BN (F-43m), Mn on B's site, charge +1, spin 1/2, about D2d symmetry, nucleus: B with 4 N at 1.55 to 1.57 Å, 4.44 Å from the atom with the most spin, mean of 4 alike
functional: r2SCAN on HSE06 geometries
¹¹B quadrupolar coupling constant CQ: -0.17 MHz
local spin population from Voronoi analysis: 0.000 electrons